Crystal & Space group & System & Functional & Result \\
\hline
Mo$_2$SSe$_3$ & P3m1, No. 156 & under biaxial strain of -1% in the (0001) plane & r2SCAN+D3(BJ) & m$_h$* (harmonic average over directions) 0.947 m_0; elastic strain energy 3.361 meV per atom; average in-plane stress (tensile positive) -2.554 GPa \\
trirutile MgSb$_2$O$_6$ & - & - & DFT-PBEsol & m$_h$* (harmonic average over directions) 1.452 m_0 \\